Computed values

PBEsol on HSE06 geometries run on hexagonal La2O3 in P-3m1, Al on La's site next to Al on La's site, charge +1, spin 1/2, about C1 symmetry, nucleus: O with 4 La at 2.37 to 2.48 Å, 2.96 Å from the atom with the most spin finished: isotropic ¹⁷O HFCC = -2.76 MHz, ¹⁷O anisotropic hfi parameter (A∥ − a)/2 = -9.14 MHz, C_Q(¹⁷O) = -1.22 MHz, net spin within the atom's Voronoi cell = 0.059 electrons
HSE06 on r2SCAN+rVV10 geometries run on a bilayer of SnSSe (Se-Sn-S from the bottom) on ZrS2 in AbC AbC stacking, sites lettered from the bottom, anions in capitals, strained to a common lattice (remark: not checked against measurements) finished: VB edge position at Γ relative to E_vac on the upper side = -6.822 eV, layer 1 character of the valence-band maximum (bottom layer = 1) = 0.00 %, layer 2 character of the valence-band maximum (bottom layer = 1) = 100 %, CBM energy at the M point referenced to the top-surface vacuum level = -5.417 eV, layer-resolved CBM weight (layer 1, numbered bottom to top) = 86 %, layer-resolved CBM weight (layer 2, numbered bottom to top) = 14 %
ωB97M-V/C-PCM//B3LYP-D4 run on the aqueous cleavage of the Zr-N bond of ZrF3-NHZr(OH)3 (a cluster model of the oxidised surface of a nitride of Zr) by F⁻, 3 further explicit waters, etchant at 1 mol/L, a path on which the metal first binds the new group (remark: this method missed its lab check; the metal has fewer neighbors than in many solids, so may react far more easily than its film; the metal may hold too few waters; ωB97M-V's barriers on metals are below measured ones; forms with a further bridge, which can be much lower, were left out) finished: Gibbs energy of activation at 25 °C taken as the largest increase from the reactants or any preceding minimum = 89.1 kJ mol⁻¹, log₁₀(k_TST/s⁻¹) per bond (25 °C, [etchant] = 1 M) = -2.8
HSE06 run on rutile titania, Co incorporated on the Ti sublattice, μ_tot(q = +1) = 2 μB, μ_tot(q = 0) = 1 μB (remark: one charge is never the lowest (negative U); the same atoms are lower as another defect; depends on the cell's size; from an extrapolated curve; such values missed their lab check) finished: Franck–Condon relaxation energy in charge state +1 after a vertical transition from charge state 0 = 1.17 eV, S (q = +1, from the q = 0 geometry) = 41
r2SCAN run on wurtzite aluminum nitride in P6₃mc, complex of Y incorporated on the Al sublattice and a N monovacancy, global-minimum configuration found for each charge state (remark: the spin is unsure; not checked against measurements) finished: lowest principal value of the defect elastic dipole, q = -1, Fermi energy at the valence-band maximum (expansion positive) = 6.7 eV, middle eigenvalue of the elastic dipole tensor, charge state -1, E_F at the valence band maximum (positive for lattice expansion) = 18.0 eV, highest elastic dipole principal value for the defect with charge -1, Fermi level at the top of the valence band (expansion positive) = 21.9 eV
HISS run on an As dangling bond (backed by one As, one Ga and one In) near the interface of Al2O3 on As-terminated In0.5Ga0.5As(001), 1.3 Å into the In0.5Ga0.5As from interface 1, the upper As-terminated (001) face of In0.5Ga0.5As against Al2O3, total charge 0, reaction: among the atoms of As-H + HCl, a step that breaks As-H and As-H and forms H-H (remark: one path at one site in one model; a more direct path may be much lower; a lower spin state wasn't relaxed; not checked against measurements) finished: activation energy of the forward reaction = 2.03 eV, reverse barrier = 0.97 eV
rev-vdW-DF2//r2SCAN+rVV10 run on fluorinated monoclinic HfO2(-111), with 18.3 F per nm², ligand transfer F* + PCl3 → Cl* + PFCl2, which hands Cl to a top Hf atom (originally bonded to 5 F and 3 O), 1.31 nm² cell (remark: not checked against measurements; other bonds change too; the product has a lower form; the starting site has a lower form; the surface is metastable, as it has a lower form) finished: ΔE_rxn (separated reactants → separated products) = 1.01 eV, desorption energy of the product molecule = 0.66 eV
PBEsol ΔSCF on r2SCAN+rVV10 geometries run on NH-terminated TiN(111) (1 ML of NH on the sites of the next N layer), C atom (in C8H24N4Ta; bonded to 3 H and N; one of 8 alike) of the adsorbed product of the step N-H* + Ta(NMe2)5 → N-Ta(NMe2)4* + HNMe2, surface concentration Γ = 1.08 nm⁻² (remark: its lab check passed, but had no case like this; an idealized termination; the product may have lower forms; the hole is probably overscreened in this small cell) finished: C 1s BE (vs. E_F, one-point calibration to experiment) = 286.15 eV
PBEsol ΔSCF on r2SCAN+rVV10 geometries run on pristine p(2×2)-reconstructed Ge(100) with buckled dimers, Cl atom (bonded to Ge of the surface) of the adsorbed product of the step SiCl3* → SiCl2* + Cl* (earlier: Si2Cl6 dissociates at its bond to SiCl3; SiCl3 = trichlorosilyl), surface concentration Γ = 0.78 nm⁻² (remark: not checked against measurements; the product may have lower forms) finished: Cl 2p3/2 BE shift (reference: Cl attached to Si in Si₂Cl₆ vapor) = -3.39 eV
HSE06 on r2SCAN geometries run on amorphous InGaO_x (In/Ga = 1/2), O atom (bonded to 1 In and 2 Ga at 1.81 to 2.11 Å), pristine, quenched model 6 (remark: such values missed their lab check; a learned potential made the glass) finished: ¹⁷O quadrupolar coupling constant C_Q = 5.78 MHz
r2SCAN+rVV10//rev-vdW-DF2 run on Al(Me-amd)(CH3)2 adsorbed on Al/Ru-terminated RuAl(110), Me-amd: N,N'-dimethylacetamidinate (remark: the same calculation in rev-vdW-DF2 missed its lab check on binding energies; some starts fell apart, so it may be short-lived; the slab's lower magnetic state isn't used) finished: adsorption Gibbs free energy ΔG_ads(T, p) at T = 200 °C and p = 10 Pa, harmonic approximation = -0.79 eV, adsorption Gibbs free energy ΔG_ads(T, p) at T = 300 °C and p = 10 Pa, harmonic approximation = -0.45 eV, adsorption Gibbs free energy ΔG_ads(T, p) at T = 400 °C and p = 10 Pa, harmonic approximation = -0.10 eV
r2SCAN+rVV10 run on HfO₂ in the antipolar Pbca structure, dual-substituted on the cation sublattice with 6.25% Y and 3.12% W, zero stress, one Hf₂₉Y₂WO₆₄ special quasirandom structure (SQS) finished: O effective coordination number = 3.4, mean bond distance of O to its bonded neighbours = 2.128 Å
HSE06 ΔSCF on r2SCAN+rVV10 geometries run on β-Si₃N₄(0001) termination carrying 6.0 NH₂ + 6.0 NH per nm², Zr atom (in a molecule with no bond to the surface; bonded to 3 N and 5 C) of intact adsorbed ZrCp(NMe2)3, surface concentration Γ = 0.67 nm⁻² (remark: not checked against measurements; less sure for a transition metal in a compound) finished: ΔE_B(Zr 3d5/2) referenced to Zr bonded to 3 N and 5 C in gas-phase CpZr(NMe2)3 = -0.53 eV
ωB97M-V/C-PCM//B3LYP-D4 run on attack of HF₂⁻, accompanied by NH₄⁺, that cleaves the Si–Ge bond of SiH(OH)₂-GeH₃ (a molecular model of SiGe) in water, 1 M pre-complexed etchant, +3 explicit H2O, associative route (remark: this method missed its lab check; ωB97M-V's barriers for Ge and SiGe are far above those from measured etch rates) finished: Gibbs energy of activation at 25 °C taken as the largest increase from the reactants or any preceding minimum = 60.6 kJ mol⁻¹, base-10 logarithm of the per-bond Eyring rate in s⁻¹ at 25 °C and a pre-associated etchant concentration of 1 mol L⁻¹ = 2.2
TASK on r2SCAN+rVV10 geometries run on shorted metal/Al₀.₆₇Sc₀.₃₃N/metal structure ((0001)-oriented wurtzite film, Ru(0001) electrodes), 8 cation planes thick, ordered alloy with zigzag chains of the rarer cation, hcp Ru strained to fit the film, abrupt single-domain model, with 1 N added for each outermost cation at its top interface (remark: not checked against measurements; such voltages were far off in lab checks, mostly with the wrong sign) finished: built-in bias V_bi (TE minus BE electron barrier, D = 0) = 0.78 V
r2SCAN+rVV10 run on InF3(01-12), ligand transfer F* + GaCl3 → Cl* + GaFCl2, which hands Cl to a top In atom (originally bonded to 6 F), 1.17 nm² cell (remark: this method missed its lab check on barriers; a higher saddle may lie on the way) finished: activation energy from the adsorbed state = 0.74 eV, apparent activation barrier relative to the separated reactants = -1.07 eV, barrier for the reverse step, starting from the adsorbed products = 0.12 eV